Calculations on the (010) surface of Sr5SnSe6 (C2/m) (6.5 Å film) with LDA yield an E_vac − E_CBM of 2.24 eV.

Calculations on the (010) surface of Cs2Al2P2S (C2/m) (9.9 Å film) with PBEsol yield an E_vac − E_CBM of 2.16 eV.